compound  space group  system  functional  remark  density of states within about 0.4 eV of the Fermi level [states/eV per atom]
Ti2AlN  R3m  neutral aluminum self-interstitial, supercell size: 28 atoms  r²SCAN  doubtful: the cell, or its vacuum, may be too small for this result  0.367